With DFT-r2SCAN, we obtain for NbVAs₂Te₂ (C2/c) an average distance from Nb to its 9 nearest neighbors of 2.822 Å and an average distance from V to its 9 nearest neighbors of 2.818 Å.